Calculated properties

Calculations on SrYScTe4 (space group No. 10) (temp. 600 K) with r²SCAN+rVV10 yield a lattice thermal conductivity within one 100 nm grain (a) of 1.5 W/(m K), a lattice thermal conductivity within one 100 nm grain (b) of 1.6 W/(m K) and a lattice thermal conductivity within one 100 nm grain (c) of 0.98 W/(m K).